DFT results

## zirconium ditelluride, isolated sheet, uniaxial ε = -0.5% along the shortest lattice translation
MS2 results
work function φ: 5.0 eV